Compound; Space group; Case; Method; Computed Eg [eV]; observed
SiO2; C2221; (110) surface, 4.4 Å film; HSE06@PBE; 7.47; bulk SiO2 (phase not stated): band gap 9.0 eV (indirect)
NaBiTiSnO₆; #146; -; PW91; 2.32; -
YAgTe₂; #113; (100) surface, 13.8 Å film; HSE06@PBE; 1.61; -
YAlO₃ (yttrium orthoaluminate); #167; (112̄0) surface, 10.5 Å film; r2SCAN; 4.75; -
zinc-blende ZnSe; F-43m; (110) surface, 12.2 Å film; HSE06; 2.69; bulk ZnSe (cubic, F-43m): band gap 2.67 eV (300 K)
HfTiC2; P4/mmm; -; LDA; 0.00; -
Si (silicon); -; (001) surface, 16.3 Å film, hydrogen-capped; HSE06@PBE; 1.52; bulk Si (diamond, Fd-3m): band gap 1.11 eV (298 K)
BiSbS₃; #8; two-dimensional crystal, 1 layer; vdW-DF-cx; 1.15; -